Computed values

Fe3GaGe2 [P6/mmm, hexagonal]
functional: r²SCAN
V/N: 15 Å3/atom

Sr3Fe3N5 [P-1]
functional: r²SCAN
magnetic moment per atom: 0.0 μ_B/atom

(100)-oriented ThWN3 surface [Pnma, orthorhombic]
functional: r²SCAN
electron work function: 3.4 eV

(101)-oriented tetragonal tungsten disilicide surface [I4/mmm, tetragonal]
functional: r²SCAN
electron work function: 5.1 eV
experiment: WSi2 (I4/mmm): work function 4.62 eV

Co5Ga6 [Immm]
functional: r²SCAN
bulk modulus: 153 GPa

La2Y2Te7 [C2/m], no spin
functional: r²SCAN+rVV10
E_form: -1.6 eV atom⁻¹

Cr3Ge2Te4 [Cm, monoclinic]
functional: r²SCAN
calculated band gap: 0.0 eV

WFeSi2 [P4/nmm]
functional: r²SCAN
maximum magnetic moment on an individual atom: 2.67 μ_B
net magnetization: 0.54 T
spin polarization ratio at the Fermi energy (absolute value): 21 %
min(E_non-FM) − EFM: 32 meV per magnetic atom

tetragonal indium monotelluride [I4/mcm, tetragonal]
functional: r²SCAN+rVV10
E_form: -0.4 eV atom⁻¹
experiment: formation enthalpy -17.2 kcal/mol, or -0.373 eV/atom (298 K)

S6O18 [R-3, rhombohedral]
functional: r²SCAN+D4
bulk modulus: 14 GPa

Sr2FeTi2N5 [Immm, orthorhombic]
functional: r²SCAN
density ρ: 4.99 g/cm^3
energy above the convex hull of competing phases: 34 meV/atom
cohesive energy Ec: 5.44 eV atom⁻¹

KC12(PF6) [P-1, triclinic], (001) surface plane, same facet, different termination
functional: r²SCAN+rVV10
surface energy per unit area: 0.1 J/m2

NiAs2S4 [P21/m, monoclinic]
functional: r²SCAN+rVV10
maximum magnetic moment on an individual atom: 1.34 μ_B
net magnetization: 0.00 T
min(E_non-FM) − EFM: -36 meV per magnetic atom

Cs26Al2P6Te7 [P-3]
functional: r²SCAN
E_form: -0.9 eV atom⁻¹

LiMnRhO4 [P4122]
functional: r²SCAN+U
maximum magnetic moment on an individual atom: 2.70 μ_B
net magnetization: 0.00 T
min(E_non-FM) − EFM: -1 meV per magnetic atom

(01-15)-oriented La3Rh2Sb3 surface [R-3m, rhombohedral]
functional: r²SCAN
surface energy per unit area: 0.7 J/m2

(20-21)-oriented Sc3Pt2In3 surface [P-62m, hexagonal]
functional: r²SCAN
surface energy per unit area: 1.3 J/m2

VSnAs2 [P-1, triclinic]
functional: r²SCAN+rVV10
maximum magnetic moment on an individual atom: 1.73 μ_B
net magnetization: 0.00 T
spin polarization ratio at the Fermi energy (absolute value): 0.00 %
min(E_non-FM) − EFM: -53 meV per magnetic atom

TiNb3S6 [P6322, hexagonal]
functional: r²SCAN
bulk modulus: 97 GPa

Al2WO6 [Pbcn, orthorhombic]
functional: r²SCAN
bulk modulus: 238 GPa

CaTiP2O6 [P21]
functional: r²SCAN+U
E_form: -2.8 eV atom⁻¹

Mg3Ru2In5 [Pmm2, orthorhombic]
functional: r²SCAN
E_form: 0.0 eV atom⁻¹

ScTa2Mo2Co10Zn5 [I4/mmm, tetragonal], double counting: fixed, bands: pbesol, kelvin: 600
functional: PBEsol+DMFT at 600 K with a fixed double counting
magnetic-ion contribution to the states at the poorer edge of the DMFT gap (0 if there is no gap or a wide band sets it): 0.00 %

(011)-oriented MoMn4C2 surface [Cmcm, orthorhombic]
functional: r²SCAN
surface energy per unit area: 1.8 J/m2